crystal	symmetry	system	theory	result
gold antimonide (Au₇Sb₃)	P1̄	neutral antimony vacancy defect (8-fold site), supercell of 30 atoms, under gold-rich conditions	GGA-PBEsol	defect formation enthalpy ΔHf 1.2 eV
Ru-Pt compound RuPt	R3̄m	neutral platinum vacancy defect, 32-atom supercell	GGA-PBEsol	density of electronic states g(E) within roughly 0.4 eV on either side of the Fermi level 1.251 states/eV per atom